Computed values

Crystal; Symmetry; System; Functional; Remark; top zone-centre optical mode [1/cm]
calcium silicofluoride; Fm-3m; cell parameters taken from CaTiF6; r2SCAN; without LO-TO splitting; 651